Task: estimate the HSE result for monoclinic strontium metavanadate (space group C2/m, No. 12) (under an applied pressure of 6 GPa).
Answer: theoretical energy gap 3.79 eV